DFT results

| Crystal | Symmetry | Functional | Mean intraband plasma frequency [eV] |
|---|---|---|---|
| TaMoSe4 | P-6m2, #187 | r2SCAN, from the Fermi surface | 1.99 |